DFT results

transition state for CH₃CH₂OH + cyclo[OSiH₂OSiH₂] → CH₃CH₂OSiH₂OSiH₂OH in the gas phase, singlet path; second reactant: a molecular model of a siloxane ring of two Si; surface modeled: silica / ωB97X-D3(BJ) / length of the forming Si–O bond 1.83 Å / Si–O Mayer bond order (forming bond) 0.70
second transition state in the aqueous cleavage of the Si-O bond of Si(OH)2-O in the ring Si(OH)2O(SiH2O)2 (a cluster model of strained SiO2) by HF, 3 further explicit waters, etchant at 1 mol/L, associative path; at this point: Si-O breaks and H transfer / B3LYP-D4/C-PCM / distance between the central Si and the leaving O 1.937 Å / magnitude of the unstable-mode frequency 598 cm-1
first intermediate in the aqueous cleavage of the Si-O bond of SiF3-OB(OH)3⁻ (a cluster model of borosilicate glass) by OH⁻, 3 further explicit waters, etchant at 1 mol/L, associative path; at this point: adduct / B3LYP-D4/C-PCM (remark: continuum solvation is poor at so high a charge) / distance between the central Si and the leaving O 1.626 Å
the third intermediate in the aqueous cleavage of the Si-O bond of Si(OSiH3)2F-OSiH3 (a cluster model of SiO2) by water (helped by NH3), 3 further explicit waters, etchant at 1 mol/L, associative path; at this point: adduct / B3LYP-D4/C-PCM / distance between the central Si and the leaving O 1.953 Å
second transition state in the aqueous cleavage of the Si-O bond of Si(OSiH3)2(CH3)-OSiH3 (a cluster model of a low-k organosilicate) by F⁻, 3 further explicit waters, etchant at 1 mol/L, associative path; at this point: Si-O breaks / B3LYP-D4/C-PCM / distance between the central Si and the leaving O 2.393 Å / magnitude of the unstable-mode frequency 144 cm-1
transition state in the vapor-phase reaction of Si(CH₃)₃(OCH₃) and SiH(OSiH₃)₃ (product Si(CH₃)₃(Si(OSiH₃)₃), byproduct CH₃OH), singlet path; second reactant: a molecular model of a hydride; surface modeled: silica / ωB97X-D3(BJ) / d(Si–O) of the breaking bond 1.91 Å / order of the breaking silicon-oxygen bond from Mayer analysis 0.58 / d(H–Si) of the breaking bond 2.16 Å / order of the breaking hydrogen-silicon bond from Mayer analysis 0.18 / Si···Si distance (forming bond) 2.76 Å / Mayer BO (Si-Si, forming) 0.59
the third transition state in the aqueous cleavage of the Si-O bond of Si(OSiH3)F2-OSiH3 (a cluster model of SiO2) by HO2⁻ (keeping its O-O bond), 3 further explicit waters, etchant at 1 mol/L, associative path; at this point: 3 H transfers / B3LYP-D4/C-PCM / distance between the central Si and the leaving O 1.798 Å / magnitude of the unstable-mode frequency 618 cm-1
second intermediate in the aqueous cleavage of the Si-O bond of Si(OSiH3)F2-OSiH3 (a cluster model of SiO2) by water, 3 further explicit waters, in pure water, associative path; at this point: adduct / B3LYP-D4/C-PCM / distance between the central Si and the leaving O 1.676 Å
gaseous Si(O)HMe, name: hydrido(methyl)oxosilicon / ωB97X-D3(BJ) / r(Si-O) 1.517 Å / Si–H distance (center to ligand) 1.485 Å / r(Si-C) 1.849 Å / C–Si–H angle 111 deg / C–Si–O angle 126 deg / H–Si–O angle 122 deg
Si-O scission intermediate (SiO₂ model cluster: Si(OH)F₂-OSiH₃, etching species: OH⁻, solvent: water), 3 further explicit waters, etchant at 1 mol/L, associative path; at this point: adduct / B3LYP-D4/C-PCM / distance between the central Si and the leaving O 1.665 Å
intermediate 2 of the aqueous Si(OH)F₂-OSiH₃ + NH₃ reaction (Si-O bond breaking, cluster model of SiO₂), 3 further explicit waters, etchant at 1 mol/L, associative path; at this point: adduct / B3LYP-D4/C-PCM / distance between the central Si and the leaving O 1.704 Å / silicon–nitrogen distance in the new bond 1.959 Å / angle θ between the newly formed bond and the bond to the leaving group (LG) 88 deg
TS2 for NH₃-assisted Si–O hydrolysis of Si(OH)₂F-OSiH₃ (SiO₂ cluster model) in water, 3 further explicit waters, etchant at 1 mol/L, associative path; at this point: Si-O breaks / B3LYP-D4/C-PCM / distance between the central Si and the leaving O 2.360 Å / magnitude of the unstable-mode frequency 113 cm-1